r2SCAN+rVV10 run on bare CoSi2(111), ending in a Si-Co-Si trilayer, I atom (bonded to Co and Si of the surface; one of 2 alike) of reacted SiH2I2 (split into SiH2 (on Co and Si) and 2 × I (on Co and Si)), coverage 0.91 per nm² (remark: other products may be lower) finished: d(I–Co_surf) = 2.62 angstrom, d(I–Si_surf) = 2.76 angstrom, Δz above the uppermost heavy atom of the adsorbate-free surface = 2.0 angstrom